Within r2SCAN, EuGeRuO6 in P312 is found to have a valence-band hole effective mass within the ab plane of 17 m₀ and a c-axis hole effective mass of 10 m₀.
Within r²SCAN+U, Tl3Mn2SnF9 in P-3m1 is found to have a number of 6s electrons per thallium atom in filled states of 1.9, a normalized first moment of the occupied Tl 6s projected density of states about the VBM of -4.25 eV, a number of 6p electrons per thallium atom in filled states of 0.5, a normalized first moment of the occupied Tl 6p projected density of states about the VBM of -4.83 eV, a number of 3d electrons per manganese atom in filled states of 5.1 and a normalized first moment of the occupied Mn 3d projected density of states about the VBM of -2.24 eV.
Within r2SCAN, Mg3NbPt12 in P4/mmm is found to have a mean net atomic charge of Mg from Bader analysis of 1.66 e, a mean net atomic charge of Nb from Bader analysis of 1.75 e and a mean net atomic charge of Pt from Bader analysis of -0.56 e.
Within HSE06, Na2Sn(OH)6 in R-3 is found to have a calculated E_gap of 5.5 eV.
Within r2SCAN, La2O2Te in I4/mmm is found to have a shear elastic modulus of 35.9 GPa, a Young's modulus of 92.3 GPa, a Poisson's ratio of 0.29, a theoretical density of 6.47 g/cc, a bulk modulus −V(∂P/∂V) of 71.1 GPa and a universal anisotropy index (5G_V/G_R + K_V/K_R − 6) of 0.99.
Ca3YS4 in Cmmm was studied in r2SCAN, where its elastic tensor component C11 equals 130 GPa, its elastic tensor component C12 equals 23.8 GPa, its elastic tensor component C13 equals 57.3 GPa, its elastic tensor component C22 equals 162 GPa, its elastic tensor component C23 equals 23.2 GPa and its elastic tensor component C33 equals 131 GPa.
Within r²SCAN+rVV10, Al2Te5 in Cmc2_1 is found to have an E above hull of 0.0 meV per atom, a crystal binding energy relative to isolated atoms of 3.24 eV atom⁻¹, a theoretical density of 4.99 g/cc and a spin-orbit-corrected formation energy per atom of -0.373 eV atom⁻¹.
NiAg2Zn3 in Cmmm was studied in r2SCAN, where its formation energy from the elements equals -0.1 eV atom⁻¹.
Mg3In5 in Cm was studied in r2SCAN, where its bulk resistivity times mean free path along the axis where the product is largest equals 19.4 ×10⁻¹⁶ Ω m².
MgCo6P4 in P-6m2 was studied in r2SCAN, where its mean net atomic charge of Mg from Bader analysis equals 1.68 e, its mean net atomic charge of Co from Bader analysis equals 0.13 e and its mean net atomic charge of P from Bader analysis equals -0.62 e.
CaMgAg2Al2 in P-3m1 was studied in r2SCAN, where its bulk modulus B_0 equals 58 GPa.
K2VBr6 in C2/m was studied in r²SCAN+U+rVV10, where its calculated E_gap equals 0.8 eV.
BaSr2MgBr8 in P2/m was studied in r²SCAN+rVV10, where its shortest Mg–Br bond length equals 2.68 angstrom, its shortest Sr–Br bond length equals 3.03 angstrom and its shortest Ba–Br bond length equals 3.15 angstrom.
CaCuAs2 in Cmcm was studied in r2SCAN, where its Cu NQCC (absolute value) equals 14.9 MHz and its highest ν_NQR(Cu) equals 7.77 MHz.
Fe2Pd6Zn in Fmmm was studied in r2SCAN, where its average QTAIM atomic volume of Fe equals 10.3 Å3, its average QTAIM atomic volume of Pd equals 16.2 Å3 and its average QTAIM atomic volume of Zn equals 10.8 Å3.
V5Mn4Rh in P4/mmm was studied in r2SCAN, where its bulk resistivity times mean free path along the axis where the product is largest equals 14.4 ×10⁻¹⁶ Ω m² and its spin polarization of the current equals -68 %.
Within r2SCAN, Cs2RbK2ReO6 in C2/m is found to have an electron effective mass m_e* at 11° to [101] of 0.83 m₀, an electron effective mass m_e* along the b direction of 1.0 m₀ and an electron effective mass m_e* at 14° to [10−1] of 1.2 m₀.
LiNi(SO4)F in P-1 was studied in r²SCAN+U, where its elastic tensor component C45 equals 7.5 GPa, its elastic tensor component C46 equals 3.0 GPa and its elastic tensor component C56 equals 5.3 GPa.
Within r2SCAN, Fe5B2 in Cmmm is found to have an Im ε_inter at ħω = 3 eV of 15 and an Im ε_inter at ħω = 5 eV of 7.3.
Within r2SCAN, NaSrLaF6 in P3 is found to have a volume per atom of 14 Å³/atom.
Within r2SCAN, Sc6SbAs3S2 in C2/m is found to have a L* value of 65, an a* (CIELAB colour) of 0.00, a b* of -4 and a chroma C* of 4.
Within r²SCAN+rVV10, Bi2SbAs in R-3m is found to have a shortest Bi–As bond length of 3.01 angstrom and a shortest Bi–Sb bond length of 3.14 angstrom.
Sr3Ca4Sn3N2 in Cmmm was studied in r2SCAN, where its DOS at the Fermi level (SOC included) equals 0.16 per eV per atom.
C20H18I4N4O2 in P-1 was studied in r²SCAN+rVV10, where its elastic tensor component C44 equals 7.5 GPa, its elastic tensor component C55 equals 5.9 GPa, its elastic tensor component C66 equals 2.4 GPa, its elastic tensor component C14 equals 3.3 GPa, its elastic tensor component C15 equals 3.5 GPa and its elastic tensor component C16 equals 3.3 GPa.
Within r²SCAN+U, cubic perovskite CsVF3 is found to have an AFM–PM transition temperature T_N of 72 K, a mean-field ordering temperature of 99 K, a Curie–Weiss temperature of -101 K, a bandwidth of the spin-wave dispersion of 17 meV and a maximum spin wave speed c_max of 6.4 km/s.
Within r²SCAN shifted to the HSE06 gap+SOC, SrGaPaO5 in C2/c is found to have a refractive index at 589 nm for light polarized at 27° to a of 1.84, a refractive index along the b axis at 589 nm of 1.87 and a refractive index at 589 nm at 49° to the c axis of 1.87.
CaLaCo4As4 in P4/mmm was studied in r2SCAN, where its bulk modulus −V(∂P/∂V) equals 91.2 GPa.
Sc4CoNi2Cu in R-3m was studied in r2SCAN, where its number of 3d electrons per scandium atom in filled states equals 2.0, its occupied Sc 3d band centre relative to E_F equals -2.02 eV, its number of 3d electrons per cobalt atom in filled states equals 7.9, its occupied Co 3d band centre relative to E_F equals -2.02 eV, its number of 3d electrons per nickel atom in filled states equals 8.8 and its occupied Ni 3d band centre relative to E_F equals -2.19 eV.
Within r2SCAN, HfTi2Zn3 in P-3m1 is found to have a bulk modulus B_0 of 124 GPa.
Within r2SCAN, RbTl2AlF6 in R-3m is found to have an energy spacing of the two uppermost valence bands of 0.02 eV.
ZrTaMn2Ir2Al2 in P-4m2 was studied in r2SCAN, where its shortest Ir–Al bond length equals 2.68 angstrom, its shortest Ta–Ir bond length equals 2.68 angstrom, its shortest Mn–Al bond length equals 2.69 angstrom, its shortest Ta–Mn bond length equals 2.69 angstrom and its shortest Zr–Mn bond length equals 2.75 angstrom.
TlIO2F2 in Pca2_1 was studied in r2SCAN, where its E above hull equals 0.0 meV per atom, its crystal binding energy relative to isolated atoms equals 2.95 eV atom⁻¹, its theoretical density equals 5.91 g/cc and its spin-orbit-corrected formation energy per atom equals -1.109 eV atom⁻¹.